Calculated properties

Q: What does LDA give for a tetragonal Hf₄MoPd(101) slab (P4/mmm) (9.4 Å film)?
A: The density of states within about 0.2 eV of the Fermi energy is 1.298 states/eV per atom.

Task: estimate the r2SCAN result for a hexagonal ZrPdSi(101̄0) slab (P6̄2m) (22.8 Å film).
Answer: density of states within about 0.2 eV of the Fermi energy 0.465 states/eV per atom

Task: estimate the HSE06 result for tetragonal W₂MoGe₂Si₄ (I4mm).
Answer: density of states within about 0.2 eV of the Fermi energy 0.058 states/eV per atom

Task: estimate the r2SCAN result for monoclinic Ag₂Al (C2/m).
Answer: density of states within about 0.2 eV of the Fermi energy 0.265 states/eV per atom